Simulation summary

[CCSD(T)//PBE0-D3(BJ)] gas-phase reaction Si(nPr)Cl3 → SiCl3 + nPr: bond dissociation enthalpy at 298 K = 383.4 kJ/mol